First-principles data

formula, space group, system, method, remark, quadrupole coupling eQVzz/h of ⁹³Nb [MHz], field-gradient asymmetry η
monoclinic ZrO2, P21/c, "Nb on Zr's site next to Sc on Zr's site, charge +1, spin 1/2, about C1 symmetry, nucleus: Nb with 7 O at 1.87 to 2.32 Å, part of the defect, 4.27 Å from the atom with the most spin", HSE06, "not checked against measurements; a lower, rearranged state exists", -60.8, 0.22
monoclinic HfO2, -, "Nb-F pair (Nb_Hf–F_O), charge -1, spin 1/2, on the O site with 3 Hf at a mean 2.08 Å, about C1 symmetry, nucleus: Nb with 6 O at 2.10 to 2.28 Å and 1 F at 2.24 Å, part of the defect and with the most spin", HSE06, "not checked against measurements; this charge is never the stable one; the sign means little, as η is near 1", 32.2, 1